Task: estimate the r²SCAN molecular dynamics result for the recoil ejection of Ga(OH) from the surface of GaN(10-10) with one OH on each top Ga and one H on each top N (single 12.06 eV recoil event, entire Ga(OH) fragment knocked perpendicularly away from the surface, initially held by 3 Ga–N bonds with its Ga atom 2.15 Å lower than the highest atom, lateral cell area 0.99 nm², 0 K).
Answer: maximum attractive force on the departing Ga(OH) 5.68 eV/Å, upward displacement of the Ga(OH) at maximum restoring force 1.19 Å, ejection angle from the surface normal as the Ga(OH) clears the surface 42 deg, surface-parallel component of the Ga(OH) translational energy at escape 0.73 eV, internal kinetic energy of Ga(OH) at the moment of escape 0.02 eV and slab kinetic energy at the moment of Ga(OH) escape 1.92 eV